Simulation summary

[r2SCAN+rVV10] C2/m TaSb2(10-1) on P63/mmc Ru(0001): interfacial work of separation = 2.47 J/m², shortest interatomic distance across the interface = 2.55 angstrom, ΔΦ (TaSb2 relative to Ru) = -0.257 eV
[r2SCAN+rVV10 with HSE06 band edges] P4/nmm CuMnAs(001) on Fdd2 TiP2S6(100) (remark: this method failed a lab check: a barrier's change between two metals on one substrate): Schottky barrier height for electrons = 0.657 eV, Schottky barrier height for holes = 1.67 eV